Simulation summary

Q: What does ωB97M-V/SMD//B3LYP-D4 with no outer waters give for the aqueous species SiO(C6H4O2)(OH)2²⁻ (tetrahedral, singlet, ligand bound by 1 phenolic O; ligand, in any protonation state: catecholate)?
A: The IAO partial charge of Si is 1.85 e, the intrinsic atomic orbital charge on the catecholate ligand is -1.43 e, the net charge on the oxo O atom from IAO population analysis is -1.24 e, the IAO group charge averaged over the hydroxide ligands is -0.59 e and the charge of the most positive hydrogen atom in the intrinsic atomic orbital basis is 0.406 e.

Task: estimate the ωB97M-V/SMD//B3LYP-D4 with no outer waters result for [Si(C2O4)(OH)3]- in aqueous media (trigonal bipyramidal, singlet, ligand bound by 2 carboxyl O; ligand, in any protonation state: oxalate).
Answer: IAO partial charge of Si 1.90 e, intrinsic atomic orbital charge on the oxalate ligand -1.33 e, IAO group charge averaged over the hydroxide ligands -0.52 e and charge of the most positive hydrogen atom in the intrinsic atomic orbital basis 0.411 e

Q: What does ωB97M-V/SMD//B3LYP-D4 with no outer waters give for the aqueous species SiO(H2SiO4)(H3SiO4)(OH)²⁻ (tetrahedral, singlet, ligand bound by 2 O, protonated at O ×5; ligand, in any protonation state: silicate)?
A: The IAO partial charge of Si is 1.86 e, the q_IAO(H2SiO4 ligand) is -1.35 e, the q_IAO(H3SiO4 ligand) is -0.82 e, the net charge on the oxo O atom from IAO population analysis is -1.18 e, the net charge of the coordinated OH group in the intrinsic atomic orbital basis is -0.52 e and the charge of the most positive hydrogen atom in the intrinsic atomic orbital basis is 0.418 e.

Q: What does ωB97M-V/SMD//B3LYP-D4 with no outer waters give for aqueous [Si(C2O4)2(H2O)2] (octahedral, singlet, ligand bound by 4 carboxyl O; ligand, in any protonation state: oxalate)?
A: The IAO partial charge of Si is 1.88 e, the mean intrinsic atomic orbital charge per oxalate ligand is -1.23 e, the mean IAO charge of the aqua ligands is 0.28 e and the charge of the most positive hydrogen atom in the intrinsic atomic orbital basis is 0.472 e.

Q: What does ωB97M-V/SMD//B3LYP-D4 with no outer waters give for aqueous-phase [Si(C2H3O2)(OH)3] (tetrahedral, singlet, ligand bound by 1 carboxyl O; ligand, in any protonation state: acetate)?
A: The IAO partial charge of Si is 1.97 e, the intrinsic atomic orbital charge on the acetate ligand is -0.54 e, the IAO group charge averaged over the hydroxide ligands is -0.48 e and the charge of the most positive hydrogen atom in the intrinsic atomic orbital basis is 0.433 e.

Q: What does ωB97M-V/SMD//B3LYP-D4 with no outer waters give for aqueous [Si(C2H4NO2)2(OH)2] (octahedral, singlet, ligand bound by 2 amine N and 2 carboxyl O; ligand, in any protonation state: glycinate)?
A: The IAO partial charge of Si is 1.79 e, the mean intrinsic atomic orbital charge per glycinate ligand is -0.34 e, the IAO group charge averaged over the hydroxide ligands is -0.55 e and the charge of the most positive hydrogen atom in the intrinsic atomic orbital basis is 0.398 e.

Q: What does ωB97M-V/SMD//B3LYP-D4 with no outer waters give for aqueous [SiO2(C2H5O2)(OH)]²⁻ (tetrahedral, singlet, ligand bound by 1 alcohol O, protonated at alcohol O; ligand, in any protonation state: ethylene glycol)?
A: The IAO partial charge of Si is 1.78 e, the intrinsic atomic orbital charge on the ethylene glycol ligand is -0.72 e, the average IAO charge per oxo ligand is -1.24 e, the net charge of the coordinated OH group in the intrinsic atomic orbital basis is -0.56 e and the charge of the most positive hydrogen atom in the intrinsic atomic orbital basis is 0.396 e.